First-principles data

With GGA-PBEsol, we obtain for La2IrAg [R-3m] a formation energy per atom of -0.4 eV per atom.
Calculations on V substituting for Ti in Ag2CuTiS4 [I-42m] (1 in 4) with GGA-PBEsol yield a N(E) within ~0.4 eV of EF of 0.479 states/eV per atom.